Crystal  Symmetry  Case  Method  Remark  Result  experiment
Se5 Zr1  No. 63  -  LDA  -  cell volume per atom 24.8 A^3/atom  -
Ag2 In1  No. 63  -  HSE06  -  theoretical bandgap 0.00 eV  -
NaH2I  P21/m  -  LDA  doubtful: it includes the strain energy of another functional's geometry  formation energy per atom -0.75 eV per atom  -
ordered Si₀.₅Ge₀.₅(110) slab  No. 69  12.7 Å film, hydrogen-capped  r2SCAN  -  valence band maximum below the vacuum level 4.53 eV  -
Fe1 Ge1 Mn1(010) slab  No. 59  7.5 Å film  HSE12s  -  DOS within ~0.2 eV of E_F 0.238 states/eV per atom; electron spin polarization in an energy window around E_F 18.20 %; maximum local spin moment 4.429 Bohr magnetons  -
Cl2 O2 W1  -  two-dimensional crystal  PBEsol  -  lattice parameter a 3.863 angstrom; lattice constant b 7.638 angstrom; thickness excluding van der Waals radii 4.522 angstrom  -
Cs2 F7 Pa1(001) slab  No. 15  7.0 Å film  PBEsol  -  valence band maximum below the vacuum level 7.71 eV  -
β-HgB₄O₇  -  Ga substitutional on Hg, 1 in 4  MACE-MPA-0 (machine-learned potential)  -  substitution energy -1.90 eV  -
Cu2ZnSnO4  C2/m  -  HSE06  -  theoretical largest energy gap near the Fermi level 1.805 eV; theoretical energy gap between occupied and unoccupied states 1.805 eV  -
Cd3ZnS2Se2  Cmm2  As substituting for Se, 1 in 8  r2SCAN+D4  -  theoretical largest energy gap near the Fermi level 1.107 eV; theoretical energy gap between occupied and unoccupied states 0.000 eV  -
Co1 O6 Pt1 Sr2  -  (100) surface slab, about 8 Å thick, with Se for the outermost O  LDA  -  DOS within ~0.2 eV of E_F 0.730 states/eV per atom; electron spin polarization in an energy window around E_F -20.83 %; maximum local spin moment 2.252 Bohr magnetons  -
Ag1 Ba1 Sb1 Se3(010) slab  No. 11  4.2 Å film  HSE06  -  valence band maximum below the vacuum level 5.00 eV  -
Ga1 In5 S3 Se3  No. 156  Te substitutional on Se (site 3 of 3), 16.7% Te  DD-r2SCANH+SOC  -  theoretical largest energy gap near the Fermi level 0.600 eV; theoretical energy gap between occupied and unoccupied states 0.600 eV  -
scheelite HfGeO₄  -  vanadium substitutional on Ge, 1 in 4  HISS  -  theoretical energy gap between occupied and unoccupied states 4.200 eV; cell spin magnetic moment 1 Bohr magnetons; maximum local spin moment 0.808 Bohr magnetons  -
ScTiN  Pnma  (100) surface, 10.6 Å film  optB86b-vdW  -  theoretical bandgap 0.00 eV  -
MoSi2-type Au2Al  I4/mmm  (101) surface, 6.2 Å film  r2SCAN+SOC  -  theoretical bandgap 0.00 eV  bulk Au2Al (phase not stated): band gap 0 eV (metallic, no gap)
Mn1 Ni1 S2 Se2  No. 8  -  GAM  -  DOS within ~0.4 eV of E_F 0.470 states/eV per atom; electron spin polarization in an energy window around E_F 2.05 %; maximum local spin moment 3.243 Bohr magnetons  -
As1 Ir1 Se1  No. 198  -  MACE-MPA-0 (machine-learned potential)  -  formation energy per atom -0.51 eV per atom  -
Ba1 Cu1 Se3 Y1  No. 11  -  PET-OMat-S (machine-learned potential)  -  lowest zone-centre optic mode frequency (negative when imaginary) 37.00 1/cm  -
MgWRh2  P4/mmm  -  r2SCAN  -  DOS within ~0.4 eV of E_F 0.571 states/eV per atom  -
In5As4Sb  Cm  neutral In vacancy (next to 4 As), 30-atom cell, from the pure elements  vdW-DF-C09  doubtful: it includes the strain energy of another functional's geometry  E_form 2.93 eV  -
O4 V1 Y1  No. 63  In substitutional on Y, 1 in 6  HSEsol  -  theoretical largest energy gap near the Fermi level 5.065 eV; theoretical energy gap between occupied and unoccupied states 5.065 eV  undoped O4 V1 Y1 (I41/amd): optical gap 4.0 eV (absorption edge, approximate)
In3 Se8 Ti1 Zr3  No. 166  -  r2SCAN+D3(BJ)  -  DOS within ~0.4 eV of E_F 0.552 states/eV per atom  -
Ga2 Te5  No. 87  Cr substitutional on Ga, 1 in 8  HISS  -  theoretical energy gap between occupied and unoccupied states 1.007 eV; cell spin magnetic moment 3 Bohr magnetons; maximum local spin moment 3.640 Bohr magnetons  -